Simulation summary

Formula & Space group & Functional & Calculated bandgap energy [eV] \\
\hline
KScMo2O8 & P-3m1 & HSE & 5.19 \\